First-principles data

compound; symmetry; system; functional; average DOS within approximately ±0.4 eV of the Fermi level [states/eV per atom]
Mo3CrN4; #187; neutral H interstitial, 32-atom simulation cell; r²SCAN; 0.543
MnP-type PdGe; #62; substitutional Si on the Ge site, 25% Si-doped; SCAN; 0.268
TaNbN; P3m1; W substituting for Nb, 1 in 9; GGA-PBEsol; 0.417
TiWCP; P-6m2; neutral C vacancy, 32-atom cell; GGA-PBE; 0.378
TiN; #194; neutral N monovacancy, 36-atom simulation cell; SCAN; 0.360
Ru5Pt; #187; neutral Ru monovacancy (site 1 of 3), +1.5% biaxial strain in the (0001) plane, 24-atom supercell; GGA-PBEsol; 1.078
Ti5Al2C3; R-3m; Nb substituting for Ti (site 1 of 3), 1 in 20; LDA; 0.355
AlB4Sb5; #8; substitutional Se on the Sb site (site 2 of 5), 1 of 15 replaced; GGA-PBE; 0.183